Crystal	Symmetry	Case	Theory	Remark	Result	measured
GaAlN$_{2}$	Cm	substitutional oxygen impurity at the nitrogen site (site 4 of 6), 1 of 18 replaced	DFT-PBE	-	a 11.74 Å; lattice constant b 3.178 Å; length of lattice vector c 7.556 Å; mean distance between the dopant and its 4 nearest neighbours 2.015 Å; per-atom volume change ΔV/V$_{0}$ 1.250 %	-
B1 hafnium nitride	-	substitutional molybdenum impurity at the hafnium site, 1 of 16 replaced	DFT (LDA)	-	mean density of states in a window of roughly ±0.4 eV centred on E$_{F}$ 0.284 states/eV per atom	-
InGaAlP$_{3}$(11-20) surface	P3m1	4.0 Å thick	DFT-PBEsol	-	E$_{vac}$ − E$_{VBM}$ 5.67 eV	-
WMoN$_{2}$(110) surface	Pmm2	7.0 Å thick	DFT (LDA)	-	mean density of states in a window of roughly ±0.2 eV centred on E$_{F}$ 0.602 states/eV per atom	-
Al2SbAs	P-4m2	Se substituting for As, 1 in 8	PET-MAD-S 1.6 (machine-learned potential)	-	substitution energy E$_{sub}$ -0.33 eV	-
GeC$_{3}$O$_{8}$	C2	substitutional nitrogen impurity at the oxygen site (site 4 of 4), with 12.5% nitrogen	mBJ	-	cell spin magnetic moment 1 μB; maximum site-projected spin moment 0.671 μB	-
WGeSi	Cmcm	-	DFT-PBEsol	-	ΔH$_{f}$ -0.22 eV/atom	-
wurtzite CdO	P63mc	(11-20) surface, 3.6 Å film	PBE+D3	doubtful: it includes the strain energy of another functional's geometry	surface energy per unit area 0.93 J/m2	CdO (Fm-3m): mean surface energy 0.5 J/m² (rough surface enthalpy from heat of dissolution of powder, heat of solution calorimetry)
Cs$_{2}$FI(11-20) surface	R-3m	4.8 Å thick	HSE06@PBE	-	calculated band gap E$_{g}$ 4.46 eV	-
NiFe(100) surface	Pmmn	5.0 Å thick	MEAM (force field)	-	surface energy per unit area 2.20 J/m2	-
TaGeSi	Cm	-	DFT (LDA)	doubtful: it includes the strain energy of another functional's geometry	ΔH$_{f}$ -0.36 eV/atom	-
hexagonal VWS4	P-6m2, #187	neutral S vacancy defect (next to 3 V), 24-atom cell	PBE+D3(BJ)	-	mean outward NN displacement Δr around the defect 0.187 Å; largest atomic shift in the host crystal 0.516 Å	-
alumina	R3m	substitutional nitrogen impurity at the oxygen site (site 2 of 3), 1 of 21 replaced	HSE06@PBE	-	calculated largest gap near E$_{F}$ 2.876 eV; calculated occupied-unoccupied gap 2.208 eV; cell spin magnetic moment 1 μB; maximum site-projected spin moment 0.242 μB	undoped Al2O3 (phase not stated): band gap 8.7 eV
Li5TlIn	R3m	-	DFT (LDA)	-	mean density of states in a window of roughly ±0.4 eV centred on E$_{F}$ 0.325 states/eV per atom	-
Pb$_{6}$S$_{5}$Se	P-3m1	-	PET-OMat-S (machine-learned potential)	-	cell volume per atom 27.5 Å3/atom	-
NaTi$_{2}$O$_{3}$	P-3m1	substitutional fluorine impurity at the oxygen site (6-fold site), with 16.7% fluorine	optB88-vdW	-	mean density of states in a window of roughly ±0.4 eV centred on E$_{F}$ 0.614 states/eV per atom	-
Zr$_{2}$NbMoN$_{4}$	Pmm2	neutral vacant zirconium site (site 2 of 2), 32-atom supercell, referenced to the pure elements	SevenNet-0 (machine-learned potential)	-	E$_{form}$ 2.98 eV	-
RbNaHI	P4mm	(110) surface, 12.3 Å film	HSE06@PBE	-	conduction band minimum below the vacuum level 1.33 eV	-
rutile ruthenium dioxide(001) surface	-	10.8 Å thick	DFT (r2SCAN)	-	surface energy per unit area 2.00 J/m2	-
TiNbO$_{4}$(001) surface	P2$_{1}$/c	7.6 Å thick	DFT-PBE	-	mean nearest-neighbour distance 1.907 Å; distance between the top and bottom atomic planes of the slab 6.519 Å; minimum distance between any two atoms 1.836 Å	-
Ba$_{2}$LaNbO$_{6}$	C2/m	-	DFT-PBE	-	minimum distance between any two atoms 2.020 Å	-
wurtzite GaAs	P63mc	-	DFT-PBE	-	calculated band gap E$_{g}$ 0.18 eV	GaAs (zincblende, F-43m): band gap 1.43 eV
AuZr$_{2}$(001) surface	I4/mmm	22.8 Å thick	DFT-PBE	-	calculated band gap E$_{g}$ 0.00 eV	-
RhAuPb4	I422	-	DFT-PBE	-	mean density of states in a window of roughly ±0.4 eV centred on E$_{F}$ 0.498 states/eV per atom	-
tetragonal ErCsSe4	P4/nbm, #125	-	HSEsol	not the ground state	net spin moment 0.50 μB/atom	-
SnSi2Ge3	Cm	under +2.4% of biaxial strain in the (001) plane	DFT-PBE	-	calculated occupied-unoccupied gap 0.081 eV	-
InAl2GaAs3Sb	Cm	-	MACE-MPA-0 (machine-learned potential)	-	modulus of rigidity (Hill average) 26.94 GPa; E$_{VRH}$ 70.10 GPa; maximum zone-centre vibrational frequency of the computational cell 333.3 cm^-1; mixing energy relative to InGa$_{3}$As$_{3}$Sb and InAl$_{3}$As$_{3}$Sb in the Cm structure 1.802 meV/atom; ν$_{H}$ 0.301; hardness (Vickers, empirical estimate) 4.067 GPa	-
Sn4SO3	-	sheet	DFT-PBEsol	doubtful: the cell and its end members may not have kept one structure	E$_{mix}$ (reference: SnO and SnS sheets of the same type) 107.4 meV/atom	-
lutetium nickel borocarbide(100) surface	I4/mmm	5.1 Å thick	DFT (r2SCAN)	-	mean density of states in a window of roughly ±0.2 eV centred on E$_{F}$ 0.496 states/eV per atom	-
GeSiO$_{4}$(100) surface	Pmn2$_{1}$	5.6 Å thick	HSE06@PBE	-	E$_{vac}$ − E$_{VBM}$ 9.44 eV	-
NbW$_{2}$Mo$_{2}$C$_{5}$	P3m1	-	DFT (r2SCAN)	-	a 2.936 Å; length of lattice vector c 14.20 Å	-
beta-Si3N4	P63/m	(0001) surface, 7.3 Å film	DFT-PBE	-	mean nearest-neighbour distance 1.686 Å; distance between the top and bottom atomic planes of the slab 6.411 Å; minimum distance between any two atoms 1.612 Å	-